With r2SCAN, we obtain for a Zn atom (bonded to 4 O and 1 H; to 4 O without the defect; 1.84 Å from the defect) at an O vacancy holding one H (charge -1; as H on metal; the missing O was bonded to 1 Ga and 3 Zn; nearest metals Zn at 1.8 Å, Zn at 1.9 Å, Zn at 2.0 Å, Ga at 3.0 Å and In at 3.3 Å) in glassy InGaZnO₄ (remark: not checked against measurements; a learned potential made the glass; it may ionize in a larger cell; metals trap two of the electrons, and in HSE06 such forms are almost never as stable as charge +1; without the cell's charged background, about 0.2 eV higher per unit of positive charge; with the core hole its sign may differ) an initial-state Zn 1s binding-energy shift (relative to its element's mean in the defect-free film) of -0.02 eV and an initial-state Zn 1s binding-energy shift (relative to the same atom without the defect) of -0.17 eV.

Calculations on a Zn atom (bonded to 4 O; 3.13 Å from the defect) at interstitial H (charge +1; as a hydroxyl; nearest metals Zn at 2.3 Å, Zn at 2.5 Å, In at 2.5 Å, In at 2.7 Å and In at 2.9 Å) in amorphous indium gallium zinc oxide with an atomic ratio of In:Ga:Zn = 5:1:6 with r2SCAN (remark: not checked against measurements; a learned potential made the glass; without the cell's charged background, about 0.2 eV higher per unit of positive charge; with the core hole its sign may differ) yield an initial-state Zn 1s binding-energy shift (relative to its element's mean in the defect-free film) of 0.20 eV and an initial-state Zn 1s binding-energy shift (relative to the same atom without the defect) of 0.11 eV.

Calculations on a Zn atom (bonded to 4 O; 2.83 Å from the defect) at interstitial H (charge +1; as a hydroxyl; nearest metals Zn at 2.4 Å, Zn at 2.5 Å, Zn at 2.6 Å, In at 2.7 Å and Zn at 2.8 Å) in non-crystalline In-Zn oxide of metal composition In:Zn = 1:3 with r2SCAN (remark: not checked against measurements; a learned potential made the glass; includes a lasting rearrangement of the glass; without the cell's charged background, about 0.2 eV higher per unit of positive charge; with the core hole its sign may differ) yield an initial-state Zn 1s binding-energy shift (relative to its element's mean in the defect-free film) of 0.10 eV and an initial-state Zn 1s binding-energy shift (relative to the same atom without the defect) of 0.30 eV.

Calculations on a Zn atom (bonded to 4 O; 2.84 Å from the defect) at an O vacancy (charge 0; the missing O was bonded to 1 Ga and 3 Zn; nearest metals Zn at 1.5 Å, Ga at 1.6 Å, Zn at 2.2 Å, Zn at 2.6 Å and Zn at 2.8 Å) in amorphous In-Ga-Zn oxide (In:Ga:Zn = 1:1:4) with r2SCAN (remark: not checked against measurements; a learned potential made the glass; includes a lasting rearrangement of the glass; with the core hole its sign may differ) yield an initial-state Zn 1s binding-energy shift (relative to its element's mean in the defect-free film) of 0.69 eV and an initial-state Zn 1s binding-energy shift (relative to the same atom without the defect) of 0.27 eV.

Calculations on a Zn atom (bonded to 4 O; 3.74 Å from the defect) at interstitial H (charge -1; as a hydroxyl; nearest metals Zn at 2.4 Å, Zn at 2.4 Å, Zn at 2.6 Å, Zn at 2.6 Å and Zn at 2.7 Å) in non-crystalline Ga-Zn oxide of metal composition Ga:Zn = 1:5 with r2SCAN (remark: not checked against measurements; a learned potential made the glass; metals trap two of the electrons, and in HSE06 such forms are almost never as stable as charge +1; includes a lasting rearrangement of the glass; without the cell's charged background, about 0.2 eV higher per unit of positive charge; with the core hole its sign may differ) yield an initial-state Zn 1s binding-energy shift (relative to its element's mean in the defect-free film) of 0.08 eV and an initial-state Zn 1s binding-energy shift (relative to the same atom without the defect) of 0.20 eV.

With r2SCAN, we obtain for a Zn atom (bonded to 4 O; to 5 O without the defect; 3.51 Å from the defect) at an O vacancy holding one H (charge -1; as H on metal; the missing O was bonded to 1 Ga and 3 Zn; nearest metals Zn at 1.4 Å, Zn at 1.4 Å, Zn at 1.6 Å, Zn at 3.4 Å and Zn at 3.4 Å) in amorphous indium gallium zinc oxide with an atomic ratio of In:Ga:Zn = 1:3:6 (remark: not checked against measurements; a learned potential made the glass; metals trap two of the electrons, and in HSE06 such forms are almost never as stable as charge +1; without the cell's charged background, about 0.2 eV higher per unit of positive charge; with the core hole its sign may differ) an initial-state Zn 1s binding-energy shift (relative to its element's mean in the defect-free film) of 0.15 eV and an initial-state Zn 1s binding-energy shift (relative to the same atom without the defect) of 0.13 eV.

Calculations on a Zn atom (bonded to 4 O and 1 H; to 5 O without the defect; 1.62 Å from the defect) at an O vacancy holding one H (charge -1; as H on metal; the missing O was bonded to 1 Ga and 2 Zn; nearest metals Zn at 1.6 Å, Zn at 1.9 Å, Ga at 2.0 Å, Zn at 2.9 Å and Ga at 3.3 Å) in amorphous indium gallium zinc oxide with an atomic ratio of In:Ga:Zn = 1:1:2 with r2SCAN (remark: not checked against measurements; a learned potential made the glass; it may ionize in a larger cell; metals trap two of the electrons, and in HSE06 such forms are almost never as stable as charge +1; without the cell's charged background, about 0.2 eV higher per unit of positive charge; with the core hole its sign may differ) yield an initial-state Zn 1s binding-energy shift (relative to its element's mean in the defect-free film) of -0.14 eV and an initial-state Zn 1s binding-energy shift (relative to the same atom without the defect) of 0.48 eV.